Computed values

Hf$_2$N$_2$S (P-3m1); PET-OMAD-S (machine-learned potential); elastic constant C44 94.79 GPa; Poisson's ratio (Hill average) 0.287; longitudinal speed of sound in a polycrystal 5.372 km/s; transverse speed of sound in a polycrystal 2.938 km/s; elastic Debye temperature 405.6 K
BaPdSb (P-6m2); PET-OMat-S (machine-learned potential); elastic constant C44 18.46 GPa; Poisson's ratio (Hill average) 0.342; longitudinal speed of sound in a polycrystal 3.309 km/s; transverse speed of sound in a polycrystal 1.621 km/s; elastic Debye temperature 173.2 K
RbCuTe (P6$_3$/mmc); PET-OMat-S+D3(BJ) (machine-learned potential); elastic constant C44 15.61 GPa; Poisson's ratio (Hill average) 0.236; longitudinal speed of sound in a polycrystal 3.382 km/s; transverse speed of sound in a polycrystal 1.988 km/s; elastic Debye temperature 211.5 K
Na2HgSiSe4 (I-42m); PET-OMat-S (machine-learned potential); elastic constant C44 9.02 GPa; Poisson's ratio (Hill average) 0.318; longitudinal speed of sound in a polycrystal 2.795 km/s; transverse speed of sound in a polycrystal 1.445 km/s; elastic Debye temperature 164.7 K